Task: estimate the r2SCAN+rVV10 result for In3SbTe6 (P21/m).
Answer: me* (DOS) 0.36 mₑ, effective density of states in the conduction band at 300 K 5.4e+18 cm^-3, energy difference between the first and second conduction bands 0.02 eV, effective mass of holes 0.50 mₑ, hole density-of-states effective mass 1.3 mₑ and 300 K effective density of valence-band states NV 3.6e+19 cm^-3

Q: What does r2SCAN+rVV10 give for Rb3Pm2DyTe6 (C2/m)?
A: The me* (DOS) is 1.3 mₑ, the effective density of states in the conduction band at 300 K is 3.8e+19 cm^-3, the energy difference between the first and second conduction bands is 0.20 eV, the effective mass of holes is 0.53 mₑ, the hole density-of-states effective mass is 1.0 mₑ and the 300 K effective density of valence-band states NV is 2.7e+19 cm^-3.

Task: estimate the r2SCAN+U+rVV10 result for Rb2KWCl8 (P-1).
Answer: me* (DOS) 4.0 mₑ, effective density of states in the conduction band at 300 K 2e+20 cm^-3, splitting between the lowest CB and the next like-spin CB 0.07 eV, ΔE from CBM to opposite-spin CBM 0.60 eV, effective mass of holes 6.7 mₑ and hole density-of-states effective mass 5.9 mₑ

Q: What does r2SCAN+U give for Ca2MnHfO6 (P21/c)?
A: The me* (DOS) is 1.8 mₑ, the effective density of states in the conduction band at 300 K is 6.1e+19 cm^-3, the splitting between the lowest CB and the next like-spin CB is 0.04 eV, the effective mass of holes is 6.7 mₑ, the hole density-of-states effective mass is 21 mₑ and the 300 K effective density of valence-band states NV is 2.4e+21 cm^-3.

Task: estimate the r2SCAN+U result for Ra2FeWO6 (I4/mmm).
Answer: me* (DOS) 2.4 mₑ, effective density of states in the conduction band at 300 K 9.6e+19 cm^-3, splitting between the lowest CB and the next like-spin CB 0.39 eV, effective mass of holes 5.1 mₑ, hole density-of-states effective mass 13 mₑ and 300 K effective density of valence-band states NV 1.2e+21 cm^-3

Q: What does r2SCAN+rVV10 give for C4H3N5 (P21/c)?
A: The me* (DOS) is 12 mₑ, the effective density of states in the conduction band at 300 K is 1.1e+21 cm^-3, the energy difference between the first and second conduction bands is 0.00 eV, the effective mass of holes is 15 mₑ, the hole density-of-states effective mass is 18 mₑ and the 300 K effective density of valence-band states NV is 1.9e+21 cm^-3.

Task: estimate the r2SCAN result for WO3 (R-3c).
Answer: me* (DOS) 1.8 mₑ, effective density of states in the conduction band at 300 K 6e+19 cm^-3, energy difference between the first and second conduction bands 0.00 eV, effective mass of holes 3.3 mₑ, hole density-of-states effective mass 15 mₑ and 300 K effective density of valence-band states NV 1.5e+21 cm^-3

Q: What does r2SCAN give for InNbTeO5(TeO3) (Pca21)?
A: The me* (DOS) is 2.0 mₑ, the effective density of states in the conduction band at 300 K is 7.4e+19 cm^-3, the energy difference between the first and second conduction bands is 0.04 eV, the effective mass of holes is 2.1 mₑ, the hole density-of-states effective mass is 2.8 mₑ and the 300 K effective density of valence-band states NV is 1.2e+20 cm^-3.

Task: estimate the r2SCAN+U result for Cu2Fe5(PO4)6 (P-1).
Answer: me* (DOS) 17 mₑ, effective density of states in the conduction band at 300 K 1.7e+21 cm^-3, splitting between the lowest CB and the next like-spin CB 0.00 eV, hole density-of-states effective mass 15 mₑ, 300 K effective density of valence-band states NV 1.4e+21 cm^-3 and VB1–VB2 splitting in the spin channel of the VBM 0.95 eV

Task: estimate the r2SCAN result for Ba2In2O5 (P4/mmm).
Answer: me* (DOS) 0.23 mₑ, effective density of states in the conduction band at 300 K 2.7e+18 cm^-3, energy difference between the first and second conduction bands 2.44 eV, effective mass of holes 0.90 mₑ, hole density-of-states effective mass 2.4 mₑ and 300 K effective density of valence-band states NV 9.5e+19 cm^-3

Task: estimate the r2SCAN result for LiZnAsO4·H2O (Pna21).
Answer: me* (DOS) 0.48 mₑ, effective density of states in the conduction band at 300 K 8.4e+18 cm^-3, energy difference between the first and second conduction bands 1.19 eV, effective mass of holes 9.1 mₑ, hole density-of-states effective mass 10 mₑ and 300 K effective density of valence-band states NV 8.2e+20 cm^-3

Task: estimate the r2SCAN+rVV10 result for Tl2Cu(SeO3)2 (C2/m).
Answer: me* (DOS) 8.9 mₑ, effective density of states in the conduction band at 300 K 6.7e+20 cm^-3, splitting between the lowest CB and the next like-spin CB 1.49 eV, effective mass of holes 4.2 mₑ, hole density-of-states effective mass 5.4 mₑ and 300 K effective density of valence-band states NV 3.2e+20 cm^-3

Task: estimate the r2SCAN result for EuCuScS3 (Cmcm).
Answer: me* (DOS) 1.3 mₑ, effective density of states in the conduction band at 300 K 3.8e+19 cm^-3, splitting between the lowest CB and the next like-spin CB 0.21 eV, hole density-of-states effective mass 34 mₑ, 300 K effective density of valence-band states NV 5e+21 cm^-3 and VB1–VB2 splitting in the spin channel of the VBM 0.00 eV

Q: What does r2SCAN+U give for K2AgFeF6 (R-3)?
A: The me* (DOS) is 45 mₑ, the effective density of states in the conduction band at 300 K is 7.6e+21 cm^-3, the splitting between the lowest CB and the next like-spin CB is 0.00 eV, the effective mass of holes is 2.0 mₑ, the hole density-of-states effective mass is 3.5 mₑ and the 300 K effective density of valence-band states NV is 1.6e+20 cm^-3.

Task: estimate the r2SCAN result for Ag6PdF8 (P-31m).
Answer: me* (DOS) 0.45 mₑ, effective density of states in the conduction band at 300 K 7.5e+18 cm^-3, splitting between the lowest CB and the next like-spin CB 1.21 eV, effective mass of holes 18 mₑ, hole density-of-states effective mass 19 mₑ and 300 K effective density of valence-band states NV 2.1e+21 cm^-3

Q: What does r2SCAN+U give for MgVO2 (R-3m)?
A: The me* (DOS) is 0.40 mₑ, the effective density of states in the conduction band at 300 K is 6.4e+18 cm^-3, the splitting between the lowest CB and the next like-spin CB is 0.94 eV, the effective mass of holes is 5.0 mₑ, the hole density-of-states effective mass is 10 mₑ and the 300 K effective density of valence-band states NV is 8.2e+20 cm^-3.